Computed values

r2SCAN + Boltzmann transport with a constant mean free path run on ScPdGa (Pnma), r2SCAN structure, axes b < a < c (remark: not checked against measurements) finished: three-axis average of the transverse orbital MR at a field-mean free path product of 100 T nm = 2.3 %, three-axis average of the transverse orbital MR at a field-mean free path product of 1000 T nm = 50 %, longitudinal Lorentz-force magnetoresistance Δρ/ρ0 (three-axis mean, B × mean free path = 100 T nm) = 1.0 %, longitudinal Lorentz-force magnetoresistance Δρ/ρ0 (three-axis mean, B × mean free path = 1000 T nm) = 17 %
PBEsol + Boltzmann transport with a constant mean free path run on TiPdGe (#62), r2SCAN-relaxed structure, b < a < c (remark: not checked against measurements) finished: three-axis average of the transverse orbital MR at a field-mean free path product of 100 T nm = 4.8 %, three-axis average of the transverse orbital MR at a field-mean free path product of 1000 T nm = 160 %, longitudinal Lorentz-force magnetoresistance Δρ/ρ0 (three-axis mean, B × mean free path = 100 T nm) = 0.91 %, longitudinal Lorentz-force magnetoresistance Δρ/ρ0 (three-axis mean, B × mean free path = 1000 T nm) = 17 %
LAK + Boltzmann transport with a constant mean free path run on W2As3 (#12), r2SCAN-relaxed structure, b < c < a (remark: not checked against measurements) finished: three-axis average of the transverse orbital MR at a field-mean free path product of 100 T nm = 2.1 %, three-axis average of the transverse orbital MR at a field-mean free path product of 1000 T nm = 71 %, longitudinal Lorentz-force magnetoresistance Δρ/ρ0 (three-axis mean, B × mean free path = 100 T nm) = 1.2 %, longitudinal Lorentz-force magnetoresistance Δρ/ρ0 (three-axis mean, B × mean free path = 1000 T nm) = 30 %
HSE06 + Boltzmann transport with a constant mean free path run on Mg3Cd (P63/mmc), r2SCAN structure (remark: not checked against measurements) finished: three-axis average of the transverse orbital MR at a field-mean free path product of 100 T nm = 5.8 %, three-axis average of the transverse orbital MR at a field-mean free path product of 1000 T nm = 110 %, longitudinal Lorentz-force magnetoresistance Δρ/ρ0 (three-axis mean, B × mean free path = 100 T nm) = 2.9 %, longitudinal Lorentz-force magnetoresistance Δρ/ρ0 (three-axis mean, B × mean free path = 1000 T nm) = 38 %
PBEsol + Boltzmann transport with a constant mean free path run on LuPtGe (#62), r2SCAN-relaxed structure, b < a < c (remark: not checked against measurements) finished: three-axis average of the transverse orbital MR at a field-mean free path product of 100 T nm = 2.2 %, three-axis average of the transverse orbital MR at a field-mean free path product of 1000 T nm = 48 %, longitudinal Lorentz-force magnetoresistance Δρ/ρ0 (three-axis mean, B × mean free path = 100 T nm) = 1.3 %, longitudinal Lorentz-force magnetoresistance Δρ/ρ0 (three-axis mean, B × mean free path = 1000 T nm) = 24 %
r2SCAN + SOC + Boltzmann transport with a constant mean free path run on CaPtCd (#62), r2SCAN-relaxed structure, b < a < c (remark: not checked against measurements) finished: three-axis average of the transverse orbital MR at a field-mean free path product of 100 T nm = 3.6 %, three-axis average of the transverse orbital MR at a field-mean free path product of 1000 T nm = 69 %, longitudinal Lorentz-force magnetoresistance Δρ/ρ0 (three-axis mean, B × mean free path = 100 T nm) = 0.90 %, longitudinal Lorentz-force magnetoresistance Δρ/ρ0 (three-axis mean, B × mean free path = 1000 T nm) = 13 %
HSE06 + Boltzmann transport with a constant mean free path run on Li2PtIn (#216), r2SCAN-relaxed structure (remark: not checked against measurements) finished: three-axis average of the transverse orbital MR at a field-mean free path product of 100 T nm = 0.37 %, three-axis average of the transverse orbital MR at a field-mean free path product of 1000 T nm = 17 %, longitudinal Lorentz-force magnetoresistance Δρ/ρ0 (three-axis mean, B × mean free path = 100 T nm) = 0.19 %, longitudinal Lorentz-force magnetoresistance Δρ/ρ0 (three-axis mean, B × mean free path = 1000 T nm) = 6.7 %
r2SCAN + Boltzmann transport with a constant mean free path run on L12 Pt3In (#221), r2SCAN-relaxed structure (remark: not checked against measurements) finished: three-axis average of the transverse orbital MR at a field-mean free path product of 100 T nm = 0.67 %, three-axis average of the transverse orbital MR at a field-mean free path product of 1000 T nm = 31 %, longitudinal Lorentz-force magnetoresistance Δρ/ρ0 (three-axis mean, B × mean free path = 100 T nm) = 0.44 %, longitudinal Lorentz-force magnetoresistance Δρ/ρ0 (three-axis mean, B × mean free path = 1000 T nm) = 21 %
HSE06 + Boltzmann transport with a constant mean free path run on BaMgSi (#129), r2SCAN-relaxed structure (remark: not checked against measurements; its Fermi surface is small, so slight doping could change this greatly) finished: three-axis average of the transverse orbital MR at a field-mean free path product of 100 T nm = 3.1 %, three-axis average of the transverse orbital MR at a field-mean free path product of 1000 T nm = 99 %, longitudinal Lorentz-force magnetoresistance Δρ/ρ0 (three-axis mean, B × mean free path = 100 T nm) = 0.80 %, longitudinal Lorentz-force magnetoresistance Δρ/ρ0 (three-axis mean, B × mean free path = 1000 T nm) = 5.6 %
r2SCAN + Boltzmann transport with a constant mean free path run on La3Tl5 (#63), r2SCAN-relaxed structure, b < a < c (remark: not checked against measurements) finished: three-axis average of the transverse orbital MR at a field-mean free path product of 100 T nm = 4.6 %, three-axis average of the transverse orbital MR at a field-mean free path product of 1000 T nm = 89 %, longitudinal Lorentz-force magnetoresistance Δρ/ρ0 (three-axis mean, B × mean free path = 100 T nm) = 2.0 %, longitudinal Lorentz-force magnetoresistance Δρ/ρ0 (three-axis mean, B × mean free path = 1000 T nm) = 26 %
r2SCAN + SOC + Boltzmann transport with a constant mean free path run on tetragonal WB, r2SCAN-relaxed structure (remark: not checked against measurements) finished: three-axis average of the transverse orbital MR at a field-mean free path product of 100 T nm = 0.84 %, three-axis average of the transverse orbital MR at a field-mean free path product of 1000 T nm = 33 %, longitudinal Lorentz-force magnetoresistance Δρ/ρ0 (three-axis mean, B × mean free path = 100 T nm) = 0.54 %, longitudinal Lorentz-force magnetoresistance Δρ/ρ0 (three-axis mean, B × mean free path = 1000 T nm) = 17 %
r2SCAN + Boltzmann transport with a constant mean free path run on CaCu5 (#191), r2SCAN-relaxed structure (remark: not checked against measurements) finished: three-axis average of the transverse orbital MR at a field-mean free path product of 100 T nm = 3.0 %, three-axis average of the transverse orbital MR at a field-mean free path product of 1000 T nm = 56 %, longitudinal Lorentz-force magnetoresistance Δρ/ρ0 (three-axis mean, B × mean free path = 100 T nm) = 1.4 %, longitudinal Lorentz-force magnetoresistance Δρ/ρ0 (three-axis mean, B × mean free path = 1000 T nm) = 23 %
r2SCAN + Boltzmann transport with a constant mean free path run on Pt3Sb (#139), r2SCAN-relaxed structure (remark: not checked against measurements) finished: three-axis average of the transverse orbital MR at a field-mean free path product of 100 T nm = 1.0 %, three-axis average of the transverse orbital MR at a field-mean free path product of 1000 T nm = 49 %, longitudinal Lorentz-force magnetoresistance Δρ/ρ0 (three-axis mean, B × mean free path = 100 T nm) = 0.22 %, longitudinal Lorentz-force magnetoresistance Δρ/ρ0 (three-axis mean, B × mean free path = 1000 T nm) = 6.0 %
LAK + Boltzmann transport with a constant mean free path run on K (#63), r²SCAN geometry, a < b < c setting (remark: not checked against measurements; in the main functional it relaxed into a higher symmetry) finished: three-axis average of the transverse orbital MR at a field-mean free path product of 100 T nm = 0.60 %, three-axis average of the transverse orbital MR at a field-mean free path product of 1000 T nm = 8.3 %, longitudinal Lorentz-force magnetoresistance Δρ/ρ0 (three-axis mean, B × mean free path = 100 T nm) = 0.004 %, longitudinal Lorentz-force magnetoresistance Δρ/ρ0 (three-axis mean, B × mean free path = 1000 T nm) = 0.007 %
r2SCAN + Boltzmann transport with a constant mean free path run on LuCoC2 (#38), r²SCAN geometry, a < b < c setting (remark: not checked against measurements) finished: three-axis average of the transverse orbital MR at a field-mean free path product of 100 T nm = 1.1 %, three-axis average of the transverse orbital MR at a field-mean free path product of 1000 T nm = 35 %, longitudinal Lorentz-force magnetoresistance Δρ/ρ0 (three-axis mean, B × mean free path = 100 T nm) = 0.47 %, longitudinal Lorentz-force magnetoresistance Δρ/ρ0 (three-axis mean, B × mean free path = 1000 T nm) = 11 %
r2SCAN + Boltzmann transport with a constant mean free path run on YNiSi3 (#65), structure optimized with r2SCAN, axes chosen so that b > c > a (remark: not checked against measurements) finished: three-axis average of the transverse orbital MR at a field-mean free path product of 100 T nm = 2.3 %, three-axis average of the transverse orbital MR at a field-mean free path product of 1000 T nm = 58 %, longitudinal Lorentz-force magnetoresistance Δρ/ρ0 (three-axis mean, B × mean free path = 100 T nm) = 0.95 %, longitudinal Lorentz-force magnetoresistance Δρ/ρ0 (three-axis mean, B × mean free path = 1000 T nm) = 19 %